compound  system  method  intensity-weighted harmonic frequency ΣI_iω_i/ΣI_i [cm⁻¹]  band position with Morse anharmonic correction [cm⁻¹]  ω_harm (D in place of H) [cm⁻¹]
otherwise H-covered Si(110)  band of the Si-H stretch of SiH bonded to three Si (mixed with the Ge-H stretch of GeH3 bonded to Si; 2 modes per cell) at the reacting site before the step GeH3* → GeH* + H2(g) (at two bonded surface atoms (Si-GeH3 and Si-H)), 1.3 nm² cell  r2SCAN+rVV10  2155  2077  1540